{"compound": "BiSbTe3", "system": "sheet", "method": "HSE06@PBE", "EA [eV]": 4.25}
{"compound": "GeInSbTe4", "system": "sheet, on the lattice of GeBiSbTe4", "method": "GGA-PBEsol", "remark": "doubtful", "EA [eV]": 4.93}